DFT results

With PBEsol, we obtain for Si: the Si(001) surface with 3 Ge and 2 H added, and 1 Si removed, structure 73ae13 an energy relative to the starting structure of 0.51 eV.